{"formula": "Cu6MnWSe8", "sg": "P-4m2", "xc": "BEEF-vdW", "largest spin moment on one atom [μB]": 3.169}